First-principles data

formula  system  method  average O–C bond length over 2 bonds to the defect O [Å]  net integrated spin magnetization [Bohr magnetons]
diamond (C)  nearest-neighbor O$_\text{C}$–Mg$_\text{C}$ pair, charge state -2, Cs symmetry  r2SCAN  1.374  0